Relaxed structures from a DFT study of these cases:
- cleavage on the (111) plane of AlN (F-43m)
- the (111) surface of AlN (F-43m)

They can include metastable forms, forms that only their symmetry keeps from distorting, and reference structures, such as a clean host or a free molecule. Many lattices were held, and may come from another functional. Learned potentials proposed many of the starting structures, and made any amorphous part.

A slab (8 Al and 8 N atoms), relaxed in r2SCAN with the first 4 atoms held:
16
Lattice="3.0879 0 0 1.5439 2.6742 0 0 0 30.8" pbc="T T F"
N 1.544 0.891 13.814
Al 3.088 1.783 14.444
N 3.088 1.783 16.335
Al 0 0 16.965
N 1.544 0.891 6.448
Al 3.088 1.783 6.831
N 3.088 1.783 8.803
Al 0 0 9.378
N 0 0 11.302
Al 1.544 0.891 11.898
N 0 0 18.883
Al 1.544 0.891 19.481
N 1.544 0.891 21.4
Al 3.088 1.783 21.999
N 3.088 1.783 23.929
Al 0 0 24.564

A slab (8 Al and 8 N atoms, net moment 1.2 μB), relaxed in r2SCAN with the first 4 atoms held:
16
Lattice="3.0879 0 0 1.5439 2.6742 0 0 0 30.8" pbc="T T F"
N 1.544 0.891 13.814
Al 3.088 1.783 14.444
N 3.088 1.783 16.335
Al 0 0 16.965
N 1.544 0.891 6.428
Al 3.088 1.783 6.848
N 3.088 1.783 8.786
Al 0 0 9.385
N 0 0 11.299
Al 1.544 0.891 11.905
N 0 0 18.877
Al 1.544 0.891 19.483
N 1.544 0.891 21.396
Al 3.088 1.783 22.001
N 3.088 1.783 23.921
Al 0 0 24.558

A slab (8 Al and 8 N atoms, net moment 0.2 μB), relaxed in r2SCAN with the first 4 atoms held:
16
Lattice="3.0879 0 0 1.5439 2.6742 0 0 0 30.8" pbc="T T F"
N 1.544 0.891 13.814
Al 3.088 1.782 14.444
N 3.088 1.782 16.335
Al 1.544 2.673 16.965
N 1.544 2.673 6.471
Al 3.088 1.782 6.88
N 3.088 1.782 8.808
Al 1.544 2.673 9.385
N 1.544 2.673 11.302
Al 1.544 0.891 11.902
N 1.544 2.673 18.88
Al 1.544 0.891 19.481
N 1.544 0.891 21.397
Al 3.088 1.782 21.996
N 3.088 1.782 23.908
Al 1.544 0.891 24.53

A slab (8 Al and 8 N atoms, net moment 0.8 μB), relaxed in r2SCAN with the first 4 atoms held:
16
Lattice="3.0879 0 0 1.5439 2.6742 0 0 0 30.8" pbc="T T F"
N 1.543 0.891 13.814
Al 3.087 1.782 14.444
N 3.087 1.782 16.335
Al 1.543 2.673 16.965
N 1.543 2.673 6.47
Al 3.087 1.782 6.878
N 3.087 1.782 8.807
Al 1.543 2.673 9.384
N 1.543 2.673 11.301
Al 1.543 0.891 11.902
N 1.543 2.673 18.88
Al 1.543 0.891 19.481
N 1.543 0.891 21.397
Al 3.087 1.782 21.998
N 3.087 1.782 23.913
Al 1.543 0.891 24.542

A slab (32 Al and 32 N atoms, net moment 4.6 μB), relaxed in r2SCAN with the first 16 atoms held:
64
Lattice="6.1758 0 0 3.0879 5.3484 0 0 0 30.8" pbc="T T F"
N 1.544 0.891 13.814
N 4.632 0.891 13.814
N 3.088 3.565 13.814
N 6.176 3.565 13.814
Al 3.088 1.782 14.444
Al 6.176 1.782 14.444
Al 4.632 4.456 14.444
Al 7.72 4.456 14.444
N 3.088 1.782 16.335
N 6.176 1.782 16.335
N 4.632 4.456 16.335
N 7.72 4.456 16.335
Al 1.544 2.673 16.965
Al 4.632 2.673 16.965
Al 3.088 5.348 16.965
Al 6.176 5.348 16.965
N 1.544 2.673 6.471
N 4.632 2.673 6.471
N 3.088 5.348 6.471
N 6.176 5.348 6.471
Al 3.088 1.782 6.88
Al 6.176 1.782 6.88
Al 4.632 4.456 6.88
Al 7.72 4.456 6.88
N 3.088 1.782 8.808
N 6.176 1.782 8.808
N 4.632 4.456 8.808
N 7.72 4.456 8.808
Al 1.544 2.673 9.385
Al 4.632 2.673 9.385
Al 3.088 5.348 9.385
Al 6.176 5.348 9.385
N 1.544 2.673 11.302
N 4.632 2.673 11.302
N 3.088 5.348 11.302
N 6.176 5.348 11.302
Al 1.544 0.891 11.902
Al 4.632 0.891 11.902
Al 3.088 3.565 11.902
Al 6.176 3.565 11.902
N 1.544 2.673 18.88
N 4.632 2.673 18.88
N 3.088 5.348 18.88
N 6.176 5.348 18.88
Al 1.544 0.891 19.481
Al 4.632 0.891 19.481
Al 3.088 3.565 19.481
Al 6.176 3.565 19.481
N 1.544 0.891 21.397
N 4.632 0.891 21.397
N 3.088 3.565 21.397
N 6.176 3.565 21.397
Al 3.088 1.782 21.996
Al 6.176 1.782 21.996
Al 4.632 4.456 21.996
Al 7.72 4.456 21.996
N 3.088 1.782 23.908
N 6.176 1.782 23.908
N 4.632 4.456 23.908
N 7.72 4.456 23.908
Al 1.544 0.891 24.53
Al 4.632 0.891 24.53
Al 3.088 3.565 24.53
Al 6.176 3.565 24.53

A slab (32 Al and 32 N atoms), relaxed in r2SCAN with the first 20 atoms held:
64
Lattice="6.1758 0 0 3.0879 5.3484 0 0 0 32.7" pbc="T T F"
N 1.544 0.891 13.814
N 4.632 0.891 13.814
N 3.088 3.565 13.814
N 6.176 3.565 13.814
Al 3.088 1.783 14.444
Al 6.176 1.783 14.444
Al 4.632 4.457 14.444
Al 7.72 4.457 14.444
N 3.088 1.783 16.335
N 6.176 1.783 16.335
N 4.632 4.457 16.335
N 7.72 4.457 16.335
Al 0 0 16.965
Al 3.088 0 16.965
Al 1.544 2.674 16.965
Al 4.632 2.674 16.965
N 0 0 18.856
N 3.088 0 18.856
N 1.544 2.674 18.856
N 4.632 2.674 18.856
N 3.089 0.023 6.403
N 1.565 2.663 6.403
N 4.614 2.663 6.403
Al 3.089 1.783 6.872
Al 6.177 2.024 6.939
Al 4.841 4.337 6.939
Al 7.513 4.337 6.939
N 3.089 1.783 8.826
N 6.177 1.756 8.797
N 4.61 4.471 8.797
N 7.744 4.471 8.797
Al 0.001 0 9.425
Al 3.089 0.03 9.387
Al 1.571 2.66 9.387
Al 4.607 2.66 9.387
N 0.001 0 11.308
N 4.637 2.677 11.293
N 7.716 2.677 11.293
N 6.176 5.344 11.293
Al 1.547 0.893 11.918
Al 4.63 0.893 11.918
Al 3.088 3.563 11.918
Al 6.176 3.566 11.917
Al 1.544 0.891 19.453
Al 4.632 0.878 19.488
Al 3.077 3.572 19.488
Al 6.187 3.572 19.488
N 1.544 0.891 21.334
N 4.632 0.863 21.391
N 3.063 3.579 21.391
N 6.2 3.579 21.391
Al 3.076 1.775 21.948
Al 6.188 1.775 21.948
Al 4.632 4.471 21.948
Al 7.72 4.457 22.166
N 3.113 1.797 23.807
N 6.151 1.797 23.807
N 4.632 4.428 23.807
Al 4.632 2.674 24.101
N 7.72 4.457 24.304
Al 0.189 0.109 24.679
Al 2.899 0.109 24.679
Al 1.544 2.456 24.679
N 1.544 0.891 25.741

A slab (32 Al and 32 N atoms), relaxed in r2SCAN with the first 16 atoms held:
64
Lattice="6.1758 0 0 3.0879 5.3484 0 0 0 30.8" pbc="T T F"
N 1.543 0.89 13.814
N 4.631 0.89 13.814
N 3.087 3.564 13.814
N 6.175 3.564 13.814
Al 3.087 1.782 14.444
Al 6.175 1.782 14.444
Al 4.631 4.456 14.444
Al 7.719 4.456 14.444
N 3.087 1.782 16.335
N 6.175 1.782 16.335
N 4.631 4.456 16.335
N 7.719 4.456 16.335
Al 1.543 2.673 16.965
Al 4.631 2.673 16.965
Al 3.087 5.347 16.965
Al 6.175 5.347 16.965
N 1.543 2.673 6.526
N 4.631 2.673 6.526
N 3.087 5.347 6.526
N 6.175 5.347 6.526
Al 3.087 1.782 6.88
Al 6.175 1.782 6.88
Al 4.631 4.456 6.88
Al 7.719 4.456 6.88
N 3.087 1.781 8.839
N 6.175 1.781 8.839
N 4.631 4.456 8.839
N 7.719 4.456 8.839
Al 1.543 2.673 9.374
Al 4.631 2.673 9.374
Al 3.087 5.347 9.374
Al 6.175 5.347 9.374
N 1.543 2.673 11.304
N 4.631 2.673 11.304
N 3.087 5.347 11.304
N 6.175 5.347 11.304
Al 1.543 0.89 11.896
Al 4.631 0.89 11.896
Al 3.087 3.564 11.896
Al 6.175 3.564 11.896
N 1.543 2.673 18.896
N 4.631 2.674 18.883
N 3.088 5.347 18.883
N 6.174 5.347 18.883
Al 1.543 0.884 19.483
Al 4.631 0.89 19.468
Al 3.092 3.567 19.483
Al 6.17 3.567 19.483
N 1.543 0.88 21.409
N 4.631 0.89 21.38
N 3.096 3.569 21.409
N 6.166 3.569 21.409
Al 3.09 1.78 21.979
Al 6.172 1.78 21.979
Al 4.631 4.456 22.047
Al 7.719 4.459 21.979
N 3.096 1.776 23.882
N 6.166 1.776 23.882
N 7.719 4.466 23.882
N 4.631 4.456 24.032
Al 4.631 0.89 24.483
Al 1.543 0.944 24.554
Al 3.04 3.537 24.554
Al 6.222 3.537 24.554

A slab (32 Al and 32 N atoms, net moment 4.6 μB), relaxed in r2SCAN with the first 16 atoms held:
64
Lattice="6.1758 0 0 3.0879 5.3484 0 0 0 30.8" pbc="T T F"
N 1.543 0.89 13.814
N 4.631 0.89 13.814
N 3.087 3.564 13.814
N 6.175 3.564 13.814
Al 3.087 1.782 14.444
Al 6.175 1.782 14.444
Al 4.631 4.456 14.444
Al 7.719 4.456 14.444
N 3.087 1.782 16.335
N 6.175 1.782 16.335
N 4.631 4.456 16.335
N 7.719 4.456 16.335
Al 1.543 2.673 16.965
Al 4.631 2.673 16.965
Al 3.087 5.347 16.965
Al 6.175 5.347 16.965
N 1.543 2.673 6.342
N 3.091 0.001 6.518
N 6.171 0.001 6.518
N 4.631 2.668 6.518
Al 3.025 1.817 6.864
Al 6.237 1.817 6.864
Al 7.719 4.384 6.864
Al 4.631 4.456 6.932
N 3.093 1.778 8.805
N 6.169 1.778 8.805
N 4.631 4.456 8.832
N 7.719 4.463 8.805
Al 3.098 0.005 9.393
Al 6.164 0.005 9.393
Al 1.543 2.673 9.361
Al 4.631 2.66 9.393
N 1.543 2.673 11.291
N 4.631 2.672 11.306
N 6.176 5.347 11.306
N 9.262 5.347 11.306
Al 1.543 0.892 11.902
Al 4.631 0.89 11.907
Al 3.085 3.563 11.902
Al 6.177 3.563 11.902
N 1.543 2.673 18.879
N 4.631 2.673 18.879
N 3.087 5.347 18.879
N 6.175 5.347 18.879
Al 1.543 0.891 19.48
Al 4.631 0.89 19.481
Al 3.087 3.564 19.48
Al 6.175 3.564 19.48
N 1.543 0.89 21.395
N 4.631 0.89 21.396
N 3.087 3.564 21.395
N 6.175 3.564 21.395
Al 3.087 1.782 21.996
Al 6.175 1.782 21.996
Al 4.631 4.456 21.997
Al 7.719 4.455 21.996
N 3.087 1.782 23.908
N 6.176 1.782 23.908
N 4.631 4.456 23.907
N 7.719 4.455 23.908
Al 1.543 0.889 24.531
Al 4.631 0.89 24.527
Al 3.088 3.565 24.531
Al 6.174 3.565 24.531

A slab (32 Al and 32 N atoms), relaxed in r2SCAN with the first 20 atoms held:
64
Lattice="6.1758 0 0 3.0879 5.3484 0 0 0 32.7" pbc="T T F"
Al 1.544 0.891 13.814
Al 4.631 0.891 13.814
Al 3.088 3.565 13.814
Al 6.175 3.565 13.814
N 1.544 0.891 15.705
N 4.631 0.891 15.705
N 3.088 3.565 15.705
N 6.175 3.565 15.705
Al 3.088 1.782 16.335
Al 6.175 1.782 16.335
Al 4.631 4.456 16.335
Al 7.719 4.456 16.335
N 3.088 1.782 18.226
N 6.175 1.782 18.226
N 4.631 4.456 18.226
N 7.719 4.456 18.226
Al 0 0 18.856
Al 3.088 0 18.856
Al 1.544 2.674 18.856
Al 4.631 2.674 18.856
Al 1.544 0.891 7.292
N 0.104 0.06 8.107
N 2.984 0.06 8.107
N 1.544 2.554 8.107
N 4.631 2.674 8.285
Al 7.719 4.456 8.53
Al 3.182 1.837 8.87
Al 6.081 1.837 8.87
Al 4.631 4.347 8.87
N 7.719 4.456 10.524
N 3.083 1.78 10.724
N 6.18 1.78 10.724
N 4.631 4.461 10.724
Al 4.631 2.674 11.32
Al 7.719 2.689 11.281
Al 6.189 5.34 11.281
Al 9.25 5.34 11.281
N 4.631 2.674 13.201
N 7.719 2.684 13.177
N 6.185 5.343 13.177
N 9.254 5.343 13.177
N 7.719 2.676 20.747
N 6.177 5.347 20.747
N 9.262 5.347 20.747
N 4.631 2.674 20.753
Al 1.544 0.891 21.388
Al 4.631 0.891 21.377
Al 3.088 3.565 21.377
Al 6.175 3.565 21.377
N 1.544 0.891 23.256
N 4.631 0.888 23.277
N 3.085 3.566 23.277
N 6.178 3.566 23.277
Al 7.719 4.456 23.837
Al 3.102 1.791 23.939
Al 6.161 1.791 23.939
Al 4.631 4.44 23.939
N 3.063 1.768 25.805
N 6.2 1.768 25.805
N 4.631 4.485 25.805
N 7.719 4.456 25.854
Al 0.043 0.024 26.114
Al 3.045 0.024 26.114
Al 1.544 2.624 26.114

A slab (32 Al and 32 N atoms), relaxed in r2SCAN with the first 20 atoms held:
64
Lattice="6.1758 0 0 3.0879 5.3484 0 0 0 32.7" pbc="T T F"
Al 1.544 0.891 13.814
Al 4.632 0.891 13.814
Al 3.088 3.566 13.814
Al 6.176 3.566 13.814
N 1.544 0.891 15.705
N 4.632 0.891 15.705
N 3.088 3.566 15.705
N 6.176 3.566 15.705
Al 3.088 1.783 16.335
Al 6.176 1.783 16.335
Al 4.632 4.457 16.335
Al 7.72 4.457 16.335
N 3.088 1.783 18.226
N 6.176 1.783 18.226
N 4.632 4.457 18.226
N 7.72 4.457 18.226
Al 0 0 18.856
Al 3.088 0 18.856
Al 1.544 2.674 18.856
Al 4.632 2.674 18.856
Al 6.176 5.347 7.267
N 1.648 0.83 8.082
N 4.527 0.83 8.082
N 6.176 3.685 8.082
N 3.088 3.564 8.267
Al 6.176 1.782 8.503
Al 3.088 1.887 8.849
Al 4.54 4.403 8.849
Al 7.811 4.403 8.849
N 6.176 1.782 10.517
N 3.088 1.771 10.713
N 4.641 4.462 10.713
N 7.71 4.462 10.713
Al 6.176 0.018 11.282
Al 4.648 2.664 11.282
Al 7.704 2.664 11.282
Al 6.176 5.348 11.323
N 3.088 0 13.206
N 6.176 0.01 13.177
N 4.64 2.669 13.177
N 7.711 2.669 13.177
N 3.088 0.014 20.739
N 1.555 2.669 20.739
N 4.62 2.669 20.739
N 6.176 0.001 20.776
Al 6.176 3.567 21.252
Al 1.568 0.907 21.429
Al 4.607 0.907 21.429
Al 3.088 3.538 21.429
N 6.176 3.568 23.107
N 1.525 0.883 23.322
N 4.65 0.883 23.322
N 3.088 3.589 23.322
Al 6.176 1.808 23.63
Al 4.651 4.448 23.63
Al 7.7 4.448 23.63
Al 1.646 0.953 25.409
Al 4.529 0.953 25.409
Al 3.088 3.449 25.41
N 6.176 1.803 25.568
N 4.647 4.451 25.568
N 7.704 4.451 25.568
Al 6.176 3.568 25.89
N 3.088 1.785 26.043
